First-principles data

Crystal & Space group & System & Method & Volume [Å³/atom] \\
\hline
TiSi$_2$O$_6$ & C2, no. 5 & - & LAK & 14.2 \\
SnGeO4 & Pmn21 & +0.5% uniaxial strain along [100] & rigid-ion Morse (force field) & 10.7 \\